Simulation summary

We ran r2SCAN on Sc4GaGeN2 (space group P-6m2) and found that its electrons per atom (filled shells, Sc 3d) is 1.7, its band centre from the Fermi level (filled shells, Sc 3d) is -2.61 eV, its electrons per atom (filled shells, Ga 4s) is 1.3, its band centre from the Fermi level (filled shells, Ga 4s) is -5.64 eV, its electrons per atom (filled shells, Ga 4p) is 2.3 and its band centre from the Fermi level (filled shells, Ga 4p) is -1.87 eV. We ran r2SCAN on CuInTeO6 (space group P42nm) and found that its field gradient Vzz (Cu) is 1.04 ×10²¹ V/m², its field gradient's asymmetry (Cu) is 0.27, its quadrupole coupling size (Cu) is 5.51 MHz, its highest NQR line (Cu) is 2.79 MHz, its field gradient Vzz (In) is 5.31 ×10²¹ V/m² and its field gradient's asymmetry (In) is 0.42. When (C8H12N2)(C2H2O4) (space group P-1) is calculated with r²SCAN+rVV10, the electrons per atom (filled shells, C 2p) is 2.7, the band centre from the valence band top (filled shells, C 2p) is -4.90 eV, the electrons per atom (filled shells, H 1s) is 0.6, the band centre from the valence band top (filled shells, H 1s) is -4.96 eV, the electrons per atom (filled shells, O 2p) is 4.6 and the band centre from the valence band top (filled shells, O 2p) is -3.75 eV. We ran r²SCAN shifted to the HSE06 gap on SrHfSiO5 (space group C2/c) and found that its onset of direct absorption at 1 per μm is 6.83 eV, its calculated onset above band gap is 0.36 eV, its onset of direct absorption at 10 per μm is 7.17 eV, its direct absorption at 589 nm is 0.00 per μm and its efficiency of an ideal solar cell 0.5 μm thick by direct absorption is 0.0 %. When LiCuNp2O2Te2 (space group P-4m2) is calculated with r2SCAN, the mean electron mass is 2.80 m_e. When Ba2AuGa (space group R3m) is calculated with r²SCAN+rVV10, the interband ε2 (3 eV) is 3.0 and the interband ε2 (5 eV) is 4.7. We ran r2SCAN on FeCoRh4 (space group P4/mmm) and found that its energy of formation is -0.02 eV/atom. We ran r²SCAN + SOC on TlAgSeCl6 (space group P312) and found that its r2SCAN gap with the coupling is 1.63 eV. When lead zirconate titanate 50/50 (space group Cm) is calculated with r2SCAN, the gap slope with pressure is -18.7 meV/GPa, the calculated gap slope with log volume is 2.11 eV, the calculated least direct gap slope with log volume is 2.11 eV and the hydrostatic bulk modulus is 113 GPa. In the lab, PbZr0.5Ti0.5O3 (alloy) shows a bulk modulus of 76 GPa (ceramic, sample possibly porous). We ran r2SCAN on Y3Mg3Ir2Pt (space group P-62m) and found that its states at Fermi level with spin-orbit coupling is 0.57 per eV per atom and its cohesive energy with spin-orbit coupling is 4.72 eV/atom. We ran r²SCAN+rVV10 shifted to the HSE06 gap on C16H19NO4 (space group P21) and found that its refractive index at long wavelengths is 1.70, its electronic permittivity is 2.88, its refractive index at 589 nm is 1.74, its birefringence at long wavelengths is 0.253, its birefringence at 589 nm is 0.303 and its Abbe number is 20. When KCuCrSe2S (space group P21/m) is calculated with r2SCAN, the field gradient Vzz (S) is -4.53 ×10²¹ V/m², the field gradient's asymmetry (S) is 0.27, the quadrupole coupling size (S) is 7.60 MHz and the highest NQR line (S) is 3.84 MHz. When Co2Pd2Pt3 (space group C2/m) is calculated with r2SCAN, the shear modulus is 80.0 GPa, the Young's modulus is 214 GPa, the Poisson ratio is 0.34, the density is 15.3 g/cm³, the hydrostatic bulk modulus is 216 GPa and the universal anisotropy index is 0.90. When Mg2Ni3Ge (space group R-3m) is calculated with r2SCAN, the quadrupole coupling size (Ni) is 13.4 MHz, the highest NQR line (Ni) is 7.67 MHz, the field gradient Vzz (Ge) is -9.52 ×10²¹ V/m², the field gradient's asymmetry (Ge) is 0.00, the quadrupole coupling size (Ge) is 45.1 MHz and the highest NQR line (Ge) is 7.52 MHz. We ran HSE06 on NaH5P2O6 (space group Cc) and found that its calculated least direct gap is 8.10 eV and its calculated band gap with spin-orbit coupling is 8.10 eV. When BaPd2O4 (space group I41/a) is calculated with r2SCAN, the mean spins with what they induce (Pd) is 0.99 μB.